GaAlS<sub>3</sub> (space group Cc) | r2SCAN+rVV10 | calculated density: 2.99 g/cc | E<sub>hull</sub> (compound itself excluded from the hull): 15 meV/atom | E<sub>coh</sub>: 4.23 eV atom⁻¹